PW91 run on orthorhombic SnHfO4 (space group Cmmm), in the SnGeO4 lattice finished: calculated electronic band gap = 3.14 eV
DFT (PBEsol) run on monoclinic CaCoSi2O6 (space group C2/c) finished: calculated electronic band gap = 0.00 eV
r²SCAN0 run on K2PtCl6-type Rb2TiCl6 finished: calculated electronic band gap = 4.46 eV
vdW-DF-C09 run on La2Ba2CuO6 (space group I4/mmm), on the lattice of Tl2Ba2CuO6 finished: calculated electronic band gap = 0.00 eV
DFT (PBE) run on orthorhombic Mo2WN3 (space group Cmc21) finished: calculated electronic band gap = 0.00 eV
DFT (PBE) run on HfTaNb2N4 (space group C2/m) finished: calculated electronic band gap = 0.00 eV
DFT (PBEsol) run on rhombohedral BiAlO3 (space group R3c) finished: calculated electronic band gap = 2.76 eV
revPBE run on trigonal HfPbCSn (space group P3m1) finished: calculated electronic band gap = 0.00 eV
HSE06@PBE run on spinel CdAl2O4 (space group Fd-3m) finished: calculated electronic band gap = 4.40 eV
RPBE run on trigonal Pb2HgSTe2 (space group P3m1) finished: calculated electronic band gap = 0.49 eV
GW (G0W0 from LDA) run on NaCl-type NaI, +2.4% biaxial (110) strain at constant perpendicular cell length finished: calculated electronic band gap = 5.50 eV; vs measured: unstrained NaI (Fm-3m): band gap = 5.8 eV
rVV10 run on monoclinic TiPdTe4 (space group P2/m), in the TiFeTe4 lattice finished: calculated electronic band gap = 0.00 eV